Simulation summary

The (10-11) surface plane of hexagonal close-packed Zr was studied in r²SCAN, where its work function equals 3.81 eV. In experiments on Zr (P63/mmc), the work function is 4.05 eV (thermionic).
Within r²SCAN, the (10-10) surface plane of Al3Dy2Fe14 (R-3m) is found to have a work function of 3.93 eV.
Within r²SCAN, the (111) surface plane of antiperovskite Fe4N is found to have a work function of 5.12 eV.
Within r²SCAN, the (101) surface of Sr2NbO4 (I4/mmm) is found to have a work function of 2.52 eV.
Within r²SCAN, the (010) surface plane of BiSc3Te2 (Immm) is found to have a work function of 3.44 eV.
Within r²SCAN, the (100) surface plane of CTi2 (Fd-3m) is found to have a work function of 3.80 eV.
Within r²SCAN, the (100) surface of Ti4Zn2O (Fd-3m) is found to have a work function of 3.96 eV.
The (511) surface plane of IrMn2 (Cmmm) was studied in r²SCAN, where its work function equals 4.48 eV.